First-principles data

Calculations on monoclinic Hf₅Nb₃ (C2/m, #12) with DFT (r2SCAN) yield a volume of 20.7 Å³/atom. Calculations on the (331) facet of cubic CaNiPd₆ (Fm3̄m, #225) with DFT (r2SCAN) yield a surface energy of 1.36 J/m2. Calculations on orthorhombic Zn₃WO₆ (Pna2₁, #33) with DFT (r2SCAN) yield an energy of formation of -1.90 eV/atom. Calculations on monoclinic Rh₂GeS₅ (C2, #5) with r²SCAN+rVV10 yield a volume of 19.3 Å³/atom. With DFT (r2SCAN), we obtain for the (112) surface of Zr4V3CrAs4 (Pmmm) a work function of 3.90 eV. Calculations on triclinic Cu₂ZnMn(AsO₄)₂ (P1, #1) with G0W0 from HSE06 yield a least direct gap within one spin by G0W0 from HSE06 of 2.41 eV, a splitting of the conduction edge between the spins by G0W0 from HSE06 of 0.00 eV, a band gap by G0W0 from HSE06 of 2.30 eV and a splitting of the valence edge between the spins by G0W0 from HSE06 of 0.00 eV. Calculations on rhombohedral SrSn₂Sb₂As₂ (R3̄m, #166) with DFT (r2SCAN) yield a shear modulus of 31 GPa and a Young's modulus of 75 GPa. Calculations on the (211) facet of triclinic Lu₂Ta₃ReRu₈OsSn₅ (P1, #1) with DFT (r2SCAN) yield a surface energy of 2.24 J/m2. With DFT (r2SCAN), we obtain for trigonal LiMg₂Fe₃Te₆ (P3̄1m, #162) a bulk modulus of 51 GPa. Calculations on trigonal RaSnWO₆ (P312, #149) with DFT (r2SCAN) yield a volume of 16.3 Å³/atom. Calculations on tetragonal K₂MgH₄ (I4/mmm, #139) (reaction: release_H2) with the RPA on a reaction (on r²SCAN's orbitals) yield an energy to give off H2 by the RPA of 1.25 eV per molecule. Calculations on Zn2GeO3 (P21/c) with DFT (r2SCAN) yield an energy of formation of -1.52 eV/atom.